Computed values

According to RPBE ΔSCF on r2SCAN+rVV10 geometries, a Si atom (bonded to 4 I, and to Si of the surface) of intact adsorbed SiI4 on pristine (010) facet of Pnma NiSi (smallest lattice constant b) (coverage 0.89 per nm²) (remark: not checked against measurements; the thin slab distorts; the surface is metastable, as it has a lower form; partly dissociated, with a bond stretched by over 18%; at best metastable, as a reacted form is lower) has a XPS chemical shift of Si 2p3/2 vs. Si bonded to 4 I in SiI4(g) (adsorbate-free surface work function added) of -3.23 eV.

According to PBEsol ΔSCF on r2SCAN+rVV10 geometries, a Si atom (bonded to 2 H and 2 I) of intact adsorbed SiH2I2 on bare (0001) β-Si3N4 (coverage 0.67 per nm²) (remark: not checked against measurements; the surface is metastable, as it has a lower form; at best metastable, as a reacted form is lower) has a Si 2p3/2 binding energy shift with respect to Si bound to 2 H and 2 I atoms in gaseous SiH2I2 of -0.26 eV.

According to PBEsol ΔSCF on r2SCAN+rVV10 geometries, a Si atom (in ClH2Si; bonded to 2 H and Cl, and to O of the surface) of reacted SiH2Cl2 (split into ClH2Si (on O and Ti) and Cl (on Ti)) on bare TiO2 anatase (101) surface (coverage 0.86 per nm²) (remark: not checked against measurements; other products may be lower) has a Si 2p3/2 binding energy shift with respect to Si bound to 2 H and 2 Cl atoms in gaseous SiH2Cl2 of -1.66 eV.

At the PBEsol ΔSCF on r2SCAN+rVV10 geometries level, a Si atom (bonded to 4 I, and to 2 O of the surface) of intact adsorbed SiI4 on non-crystalline HfO2 carrying 6.7 OH per nm² of surface (coverage 0.84 per nm²) (remark: not checked against measurements; one small patch, and a learned potential made the glass; at best metastable, as a reacted form is lower) shows a Si 2p3/2 chemical shift referenced to the silicon atom bonded to 4 I in the free SiI4 molecule of -1.85 eV.

At the PBEsol ΔSCF on r2SCAN+rVV10 geometries level, a Si atom (in Cl3Si; bonded to 3 Cl, and to O of the surface) of reacted SiCl4 (split into Cl3Si (on O) and Cl (on Zn)) on fluorinated wurtzite ZnO(10-10) (F coverage 11.9 nm⁻²) (coverage 0.75 per nm²) (remark: not checked against measurements; the surface is metastable, as it has a lower form; other products may be lower) shows a Si 2p3/2 chemical shift referenced to the silicon atom bonded to 4 Cl in the free SiCl4 molecule of -0.42 eV.

According to PBEsol ΔSCF on r2SCAN+rVV10 geometries, a Si atom (in Cl5Si2; bonded to 2 Cl and Si, and to O of the surface) of the adsorbed product of the step O-H* + Si2Cl6 → O-Si(SiCl3)Cl2* + HCl (SiCl3 = trichlorosilyl) on (111)-oriented TiN with O on every N site of the next growth layer and H attached to one of every three such O atoms (coverage 1.08 per nm²) (remark: not checked against measurements; an idealized termination; the product may have lower forms) has a Si 2p3/2 binding energy shift with respect to Si bound to 3 Cl and another Si in gaseous Si2Cl6 (adsorbate-free surface's work function added) of -2.72 eV.

According to HSE06 ΔSCF on r2SCAN+rVV10 geometries, a Si atom (bonded to 2 N and 2 C) of intact adsorbed SiMe2(NMe2)2 on α-cristobalite SiO2(101) surface with 4.9 F atoms per nm² (coverage 0.61 per nm²) (remark: not checked against measurements) has a XPS chemical shift of Si 2p3/2 relative to silicon bonded to 2 N and 2 C in gaseous BDMADMS of 1.42 eV.

According to RPBE ΔSCF on r2SCAN+rVV10 geometries, a Si atom (bonded to 2 H and 2 N, and to 2 Ru of the surface) of intact adsorbed SiH2(NHtBu)2 on Ru(0001), with a full layer of H in fcc hollows (coverage 0.63 per nm²) (remark: not checked against measurements; at best metastable, as a reacted form is lower) has a core-level Si 2p3/2 binding-energy shift (relative to Si bonded to 2 H and 2 N in gaseous SiH2(NHtBu)2, after adding the adsorbate-free surface's work function) of -0.65 eV.

According to RPBE ΔSCF on r2SCAN+rVV10 geometries, a Si atom (bonded to 3 H and N) of intact adsorbed SiH3(NMe2) on Ir(111), with a quarter layer of O in fcc hollows (2×2) (coverage 0.98 per nm²) (remark: not checked against measurements; at best metastable, as a reacted form is lower) has a core-level Si 2p3/2 binding-energy shift (relative to Si bonded to 3 H and N in gaseous SiH3(NMe2), after adding the adsorbate-free surface's work function) of -0.51 eV.

At the r2SCAN ΔSCF on r2SCAN+rVV10 geometries level, a Si atom (in a molecule with no bond to the surface; bonded to 3 H and N) of intact adsorbed SiH3(NiPr2) on adsorbate-free Rh(111) (coverage 1.01 per nm²) (remark: not checked against measurements; at best metastable, as a reacted form is lower; the hole is probably overscreened in this small cell; a charge-transfer final state, so the main line may lie higher) shows a Si 2p3/2 CLS (reference: Si bonded to 3 H and N in SiH3(NiPr2) gas, WF of the adsorbate-free surface added) of -0.21 eV and a final-state (screening) part of the Si 2p3/2 shift (relative to Si bonded to 3 H and N in gaseous SiH3(NiPr2), after adding the adsorbate-free surface's work function) of -1.02 eV.

According to PBEsol ΔSCF on r2SCAN+rVV10 geometries, a Si atom (bonded to 2 N and 2 C) of intact adsorbed SiMe2(NMe2)2 on adsorbate-free Al(111) (coverage 0.91 per nm²) (remark: not checked against measurements; the hole is probably overscreened in this small cell) has a core-level Si 2p3/2 binding-energy shift (relative to Si bonded to 2 N and 2 C in gaseous SiMe2(NMe2)2, after adding the adsorbate-free surface's work function) of 0.27 eV.

According to HSE06 ΔSCF on r2SCAN+rVV10 geometries, a Si atom (in H2ISi; bonded to 2 H and I, and to N of the surface) of reacted SiH2I2 (split into H2ISi (on Ga and N) and I (on Ga)) on bare GaN(10-10) (coverage 1.01 per nm²) (remark: not checked against measurements; other products may be lower) has a Si 2p3/2 binding energy shift with respect to Si bound to 2 H and 2 I atoms in gaseous SiH2I2 of -1.55 eV.

According to HSE06 ΔSCF on r2SCAN+rVV10 geometries, a Si atom (in Cl5Si2; bonded to 2 Cl and Si, and to Ge of the surface) of reacted Si2Cl6 (split into Cl5Si2 (on Ge) and Cl (on Si)) on bare Si0.5Ge0.5(100), with buckled dimers (p(2×2)) (coverage 0.82 per nm²) (remark: not checked against measurements; one random arrangement of the alloy; other products may be lower) has a BE(Si 2p3/2) − BE(Si 2p3/2, Si bonded to 3 Cl and Si in Si2Cl6 gas) of -2.54 eV.

According to PBEsol ΔSCF on r2SCAN+rVV10 geometries, a Si atom (in SiH3; bonded to 3 H, and to 4 Cu of the surface; one of 2 alike) of reacted Si2H6 (split into 2 × SiH3 (on Cu)) on adsorbate-free Cu(100) (coverage 0.99 per nm²) (remark: not checked against measurements; other products may be lower) has a Si 2p3/2 binding energy shift with respect to Si bound to 3 H and another Si in gaseous Si2H6 (adsorbate-free surface's work function added) of -1.91 eV.

At the r2SCAN ΔSCF on r2SCAN+rVV10 geometries level, a Si atom (bonded to 4 I, and to Si of the surface) of intact adsorbed SiI4 on CoSi2(111) (bare, Si-Co-Si termination) (coverage 0.91 per nm²) (remark: not checked against measurements; at best metastable, as a reacted form is lower) shows a XPS chemical shift of Si 2p3/2 vs. Si bonded to 4 I in SiI4(g) (adsorbate-free surface work function added) of -2.63 eV, a silicon 2p3/2 chemical shift (initial-state part, relative to silicon bonded to 4 I in SiI4 vapour, after adding the work function of the surface without adsorbates) of -0.13 eV and a final-state (FS) term of the Si 2p3/2 CLS (ref. Si bound to 4 I in SiI4 gas, adsorbate-free surface WF added) of -2.50 eV.

At the PBEsol ΔSCF on r2SCAN+rVV10 geometries level, a Si atom (in C4H12NSi; bonded to 2 H and N, and to O of the surface) of the adsorbed product of the step O-H* + SiH2(NEt2)2 → O-SiH2(NEt2)* + HNEt2 on hydroxylated bixbyite In2O3(111), with 3.4 bridging OH per nm² (coverage 0.56 per nm²) (remark: not checked against measurements; the product may have lower forms) shows a Si 2p3/2 CLS relative to gas-phase SiH2(NEt2)2 reference (Si bonded to 2 H and 2 N) of -0.90 eV.